Task: estimate the rev-vdW-DF2 result for CH3N(CH3)CH2CHNCH surface species on a NiAl(100) slab with aluminum termination.
Answer: minimum adsorbate–surface C–Al distance 2.01 Å, minimum adsorbate–surface N–Al distance 1.92 Å, maximum C-N bond length within the adsorbate 1.51 Å and C-C bond length of the adsorbed species 1.52 Å